DFT results

crystal & space group & functional & formation energy from the elements [eV atom⁻¹] \\
\hline
Ga4Te11Zn9 & Pm & DFT-r2SCAN & -0.48 \\